Calculated properties

DFT (PBEsol) gives the band of the O-H stretch of weakly hydrogen-bonded OH bonded to Si (2 modes per cell) at the reacting site after the step O-HfCl3* + O → O-HfOCl2* + Cl (earlier: HfCl4 binds at O-H and loses Cl as HCl) on hydroxylated α-cristobalite SiO2(101) (single silanols, 4.9 OH/nm²) (A_cell = 1.6 nm²) (remark: such values missed their lab check in r2SCAN+rVV10; the product may have lower forms) a mean harmonic wavenumber weighted by IR intensity of 3614 1/cm.